First-principles data

Q: What does r2SCAN give for tetragonal Ga2Y2Ge2N [I4/mmm] (on the lattice of Y2Sc2Ge2N)?
A: The mean density of states in a window of roughly ±0.2 eV centred on E_F is 0.297 states/eV per atom.

Q: What does SOGGA give for monoclinic AuAgTa16 [C2/m]?
A: The mean density of states in a window of roughly ±0.4 eV centred on E_F is 0.870 states/eV per atom.

Task: estimate the PBEsol result for trigonal CdPbSe2 [P3m1].
Answer: softest optical mode frequency at q = 0 (negative if unstable) 11.60 cm^-1

Task: estimate the PBEsol result for Ir4SiGe [Pmn21] (remark: without LO-TO splitting).
Answer: highest optical phonon frequency at Γ 353 cm^-1

Q: What does PBEsol give for tetragonal Zn2SnCdTe4 [I-4]?
A: The median optical excitation energy is 3.360 eV.

Q: What does AM05+U give for monoclinic SnNiCu2O4 [P2/m] (spins up-up-down-down)?
A: The max. atomic spin moment m_s is 1.764 μ_B and the ΔE with respect to the FM-start solution is -1.598 meV per Ni atom.

Task: estimate the PBEsol result for monoclinic InAu3Ag [C2/c].
Answer: bulk elastic modulus 136 GPa

Task: estimate the PBEsol result for cubic HfAg2SeO6 [Fm-3m].
Answer: volume 11.3 Å³ per atom